compound & space group & system & functional & remark & result \\
\hline
α-cristobalite SiO2(101) surface with 4.9 single silanol groups per nm² & - & C atom (in a molecule with no bond to the surface; bonded to 2 H and 2 C; one of 5 alike) of intact adsorbed (1,5-cyclooctadiene)(ethylcyclopentadienyl)iridium, θ = 0.61 nm⁻² & r²SCAN on r²SCAN+rVV10 geometries & - & Bader charge of C (ground state) 0.04 e; Bader charge of C (with the core hole, counting its charge) -1.08 e; adsorbate's gain of Bader electrons with the core hole (which overstates the charge transfer) 0.04; range of the initial-state C 1s shifts over the like atoms (highest less lowest) 0.59 eV \\
Co(0001) (clean surface) & - & C atom (in C2H6Al; bonded to 3 H and Al; C-Al 2.02 Å) of the adsorbed product of the step AlHMe2 → AlMe2* + H*, θ = 1.19 nm⁻² & r²SCAN on r²SCAN+rVV10 geometries & the product may have lower forms & Bader charge of C (ground state) -0.67 e; Bader charge of C (with the core hole, counting its charge) -1.36 e; adsorbate's gain of Bader electrons with the core hole (which overstates the charge transfer) 0.57 \\
4H-silicon carbide & P63mc, No. 186 & complex of a Sc substitutional on Si and a missing C atom (Sc_Si–v_C), 4H structure, charge state +1, at the carbon site coordinated by 4 Si at 1.88 to 1.90 Å and the silicon site coordinated by 4 C at 1.88 to 1.89 Å & r2SCAN & the vacancy's electrons may be shared out unevenly & Bader charge of C (mean over 2 atoms 3.8 Å from the defect's centre) -2.72 e \\
hydroxylated α-Al2O3(0001) termination with 15.3 μ-OH/nm² & - & C atom (in a molecule with no bond to the surface; bonded to 2 H and 2 C; one of 2 alike) of intact adsorbed 3-hexyne, θ = 0.73 nm⁻² & r²SCAN on r²SCAN+rVV10 geometries & - & Bader charge of C (ground state) 0.13 e; Bader charge of C (with the core hole, counting its charge) -1.08 e; adsorbate's gain of Bader electrons with the core hole (which overstates the charge transfer) 0.06; range of the initial-state C 1s shifts over the like atoms (highest less lowest) 0.07 eV \\
Cu(111) (clean surface) & - & C atom (bonded to 2 H, N and C; one of 4 alike) of intact adsorbed Hf(NEtMe)4, θ = 0.67 nm⁻² & r²SCAN on r²SCAN+rVV10 geometries & - & Bader charge of C (ground state) 0.37 e; Bader charge of C (with the core hole, counting its charge) -0.74 e; adsorbate's gain of Bader electrons with the core hole (which overstates the charge transfer) 0.43; range of the initial-state C 1s shifts over the like atoms (highest less lowest) 0.36 eV \\
uncovered (111) face of In2O3 in its bixbyite form & - & C atom (bonded to H and 2 C) of intact adsorbed hexafluoroacetylacetone (enol), θ = 0.56 nm⁻² & r²SCAN on r²SCAN+rVV10 geometries & - & Bader charge of C (ground state) 0.11 e; Bader charge of C (with the core hole, counting its charge) -1.21 e; adsorbate's gain of Bader electrons with the core hole (which overstates the charge transfer) 0.25 \\
hydroxylated monoclinic HfO2(-111), with 2.3 terminal OH and 2.3 bridging OH per nm² & - & C atom (bonded to 3 H and C; one of 8 alike) of intact adsorbed Ti(OiPr)4, coverage 0.57 per nm² & r²SCAN on r²SCAN+rVV10 geometries & - & Bader charge of C (ground state) -0.03 e; Bader charge of C (with the core hole, counting its charge) -1.10 e; adsorbate's gain of Bader electrons with the core hole (which overstates the charge transfer) 0.12; range of the initial-state C 1s shifts over the like atoms (highest less lowest) 0.52 eV \\